## Mg3VCl8 (R-3m, rhombohedral)
r2SCAN+U+rVV10 results
electron band mass: 2.50 m_e

## Sr2Fe3Sb(PO4)6 (R3, rhombohedral)
r2SCAN+U results
electron band mass: 29.00 m_e

## MgMnTi2O6 (R3)
r2SCAN+U results
electron band mass: 7.50 m_e

## Rb2SeS2 (Cmc21, orthorhombic)
r2SCAN+rVV10 results
electron band mass: 0.59 m_e

## SrLaFeTiO6 (F-43m, cubic)
r2SCAN+U results
electron band mass: 2.30 m_e

## Ba2FeScAsO3 (P4/nmm, tetragonal)
DFT (r2SCAN) results
electron band mass: 1.30 m_e

## RbNaSrCl4 (P21/m, monoclinic)
r2SCAN+rVV10 results
electron band mass: 0.48 m_e

## LiTlZn2O4 (I-42m, tetragonal)
DFT (r2SCAN) results
electron band mass: 0.22 m_e

## NaCaAlF6·H2O (P21/c)
DFT (r2SCAN) results
electron band mass: 0.56 m_e

## Fr2OsBr6 (Fm-3m, cubic)
r2SCAN+rVV10 results
electron band mass: 20.00 m_e

## SrLaMnFeO6 (Pmma)
r2SCAN+U results
electron band mass: 0.73 m_e

## Lu2MnO2Se2 (P-4m2, tetragonal)
DFT (r2SCAN) results
electron band mass: 1.70 m_e

## TcOF3 (P212121)
DFT (r2SCAN) results
electron band mass: 0.90 m_e

## LiNbFeSi (F-43m, cubic)
DFT (r2SCAN) results
electron band mass: 0.36 m_e

## monoclinic Li2MnO3
r2SCAN+U results
electron band mass: 8.30 m_e

## orthorhombic perovskite FeTiO3
r2SCAN+U results
electron band mass: 1.50 m_e